With LAK on r²SCAN geometries, we obtain for a Ga atom (neighbours O at 1.78, 1.89, 1.89 and 1.90 Å; nearest metal Zn at 2.79 Å; 4.5 Å from the defect) at an O vacancy holding one H (charge 0; as H on metal; the missing O was bonded to 5 Zn; nearest metals Zn at 2.0 Å, Zn at 2.2 Å, Zn at 2.2 Å, Zn at 2.4 Å and Zn at 2.4 Å) in amorphous gallium zinc oxide with an atomic Ga:Zn ratio of 1:5 (remark: a learned potential made the glass; it may ionize in a larger cell; this form is never the stable one in HSE06) a s-orbital spin population in the atom's PAW sphere of 0.007 electrons, a p component of the local spin magnetization in the PAW sphere of 0.007 electrons and a d spin density integrated over the atom's PAW sphere of 0.000 electrons.
Calculations on a Ga atom (neighbours O at 1.83, 1.84, 1.87 and 1.93 Å; nearest metal Zn at 3.07 Å; 4.59 Å from the defect) at an O vacancy (charge +1; the missing O was bonded to 2 Ga and 1 Zn; nearest metals Ga at 1.7 Å, Ga at 2.9 Å, Zn at 3.0 Å, Ga at 3.0 Å and Ga at 3.7 Å) in amorphous gallium zinc oxide with an atomic Ga:Zn ratio of 1:1 with LAK on r²SCAN geometries (remark: a learned potential made the glass; this form is never the stable one in HSE06) yield a s-orbital spin population in the atom's PAW sphere of 0.004 electrons, a p component of the local spin magnetization in the PAW sphere of 0.002 electrons and a d spin density integrated over the atom's PAW sphere of 0.001 electrons.
With HSE06 on r²SCAN geometries, we obtain for an In atom (neighbours O at 2.09, 2.14, 2.15, 2.18 and 2.31 Å; nearest metal Ga at 3.06 Å; 2.05 Å from the defect) at an O vacancy (charge +1; the missing O was bonded to 2 In and 1 Zn; nearest metals In at 2.0 Å, In at 2.1 Å, Zn at 2.1 Å, Ga at 2.9 Å and Zn at 3.4 Å) in a-InGaZnO₄ model prepared by cooling at 3 K/ps (remark: a learned potential made the glass; this form is never the stable one in HSE06) a s-orbital spin population in the atom's PAW sphere of 0.034 electrons, a p component of the local spin magnetization in the PAW sphere of 0.022 electrons and a d spin density integrated over the atom's PAW sphere of 0.009 electrons.
With r²SCAN, we obtain for an In atom (neighbours O at 2.09, 2.10, 2.13, 2.15, 2.42 and 2.51 Å; nearest metal Ga at 3.09 Å; 2.32 Å from the defect) at an O vacancy (charge +1; the missing O was bonded to 2 In and 2 Ga; nearest metals In at 2.1 Å, Ga at 2.3 Å, In at 2.3 Å, Ga at 2.4 Å and In at 3.0 Å) in amorphous In-Ga-Zn-O (In:Ga:Zn = 3:2:1) (remark: a learned potential made the glass; it may ionize in a larger cell; this form is never the stable one in HSE06) a s-orbital spin population in the atom's PAW sphere of 0.005 electrons, a p component of the local spin magnetization in the PAW sphere of 0.000 electrons and a d spin density integrated over the atom's PAW sphere of 0.000 electrons.
Calculations on an O atom (neighbours Ga at 1.88 Å (which has 4 O), Ga at 1.89 Å (4 O), Ga at 2.09 Å (4 O); 2.35 Å from the defect) at an O vacancy holding one H (charge 0; as H on metal; the missing O was bonded to 3 Ga; nearest metals Ga at 1.8 Å, Ga at 1.8 Å, Ga at 2.5 Å, Ga at 3.1 Å and Ga at 3.4 Å) in a-Ga₂O₃ with LAK on r²SCAN geometries (remark: a learned potential made the glass; this form is never the stable one in HSE06) yield a s-orbital spin population in the atom's PAW sphere of 0.009 electrons and a p component of the local spin magnetization in the PAW sphere of 0.053 electrons.
With r²SCAN, we obtain for an In atom (neighbours O at 2.07, 2.09, 2.13, 2.20 and 2.29 Å; H at 2.38 Å; nearest metal In at 2.92 Å; 2.38 Å from the defect) at interstitial H (charge 0; as H on metal; nearest metals Zn at 1.7 Å, In at 2.4 Å, Zn at 3.0 Å, In at 3.2 Å and Zn at 3.2 Å) in amorphous In-Ga-Zn-O (In:Ga:Zn = 4:2:3) (remark: a learned potential made the glass; the structure isn't a minimum in HSE06; this form is never the stable one in HSE06) a s-orbital spin population in the atom's PAW sphere of -0.004 electrons, a p component of the local spin magnetization in the PAW sphere of 0.001 electrons and a d spin density integrated over the atom's PAW sphere of 0.007 electrons.
With r²SCAN, we obtain for a Ga atom (neighbours O at 1.81, 1.85, 1.85 and 1.94 Å; H at 2.18 Å; nearest metal Ga at 2.73 Å; 2.18 Å from the defect) at interstitial H (charge 0; as H on metal; nearest metals Ga at 2.2 Å, Ga at 2.9 Å, In at 3.1 Å, Ga at 3.3 Å and Ga at 3.3 Å) in amorphous indium gallium oxide with an atomic In:Ga ratio of 1:5 (remark: a learned potential made the glass; the structure isn't a minimum in HSE06; this form is never the stable one in HSE06) a s-orbital spin population in the atom's PAW sphere of -0.007 electrons, a p component of the local spin magnetization in the PAW sphere of -0.001 electrons and a d spin density integrated over the atom's PAW sphere of 0.014 electrons.
Calculations on an O atom (neighbours Zn at 1.95 Å (which has 4 O), Zn at 1.97 Å (5 O), In at 2.11 Å (5 O), Zn at 2.13 Å (4 O); 2.52 Å from the defect) at interstitial H (charge 0; as unbonded H; nearest metals Zn at 2.3 Å, Ga at 2.5 Å, Zn at 2.7 Å, Ga at 2.7 Å and In at 2.7 Å) in amorphous In-Ga-Zn oxide (In:Ga:Zn = 1:2:1) with r²SCAN (remark: a learned potential made the glass; this form is never the stable one in HSE06) yield a s-orbital spin population in the atom's PAW sphere of 0.002 electrons and a p component of the local spin magnetization in the PAW sphere of 0.042 electrons.